* 4H-silicon carbide, B–Cl complex (B(C)–Cl(C)), lowest-energy structure taken separately for each charge: DD-r2SCAN (remark: not checked against measurements) double donor level (+/2+) above E_v 2.19 eV, ∂(ε(+2/+1) − E_VBM)/∂P 6 meV/GPa, pressure derivative of the (+2/+1) level depth below the conduction-band minimum -2 meV/GPa
* HZO (HfZrO4) (#2), interstitial Mn (Mn(i)), ordered phase of the alloy: DD-RSH-CAM (remark: a lower state may be missing; less sure for a partly filled d or f shell; this method missed its lab check) triple donor level (2+/3+) above E_v 3.35 eV, triple donor level (2+/3+) below E_c 3.18 eV, double donor level (+/2+) above E_v 4.34 eV, double donor level (+/2+) below E_c 2.18 eV, donor level (0/+) above E_v 5.37 eV, donor level (0/+) below E_c 1.15 eV
* 2H-aluminum nitride, Li–Zn complex (Li(Al)–Zn(Al)), lowest-energy structure taken separately for each charge: DD-r2SCAN (remark: the spin is unsure; its two charges lie on unlike sites or axes; not checked against measurements) acceptor level (-/0) above E_v 1.43 eV, ∂(ε(0/-1) − E_VBM)/∂P -1 meV/GPa, pressure derivative of the (0/-1) level depth below the conduction-band minimum 45 meV/GPa
* Zn2SnO4 (P4122), interstitial Mo: G0W0 from r2SCAN + r2SCAN relaxation energies (remark: a lower state may be missing; less sure for a partly filled d or f shell; an unsure finite-size correction; a charge may not be stable; the host's gap may be too narrow; not converged with the cell's size; not checked against measurements) transition level (5+/6+) above E_v 1.05 eV